formula  symmetry  case  method  workfunction [eV]
monoclinic Sc3SiSe2  C2/c, no. 15  (131)-oriented surface  r2SCAN+rVV10  3.54
rhombohedral Sc2MnAl3  R-3m, no. 166  (02-21)-oriented surface  DFT-r2SCAN  3.78
trigonal Mg4Zn7Al10  P-3, no. 147  (10-10)-oriented surface  DFT-r2SCAN  4.03
Hf4MoGe3  I4/mcm  (100) surface  DFT-r2SCAN  4.03
hexagonal Zr3Pt2N2  P63/mmc, no. 194  (0001)-oriented surface  DFT-r2SCAN  3.74
orthorhombic ZrTl  Cmcm, no. 63  (010)-oriented surface  DFT-r2SCAN  4.64
HfAl2Si  I4/mmm  (110) surface  DFT-r2SCAN  4.04
orthorhombic TaIrB  Pnma, no. 62  (011)-oriented surface  DFT-r2SCAN  5.39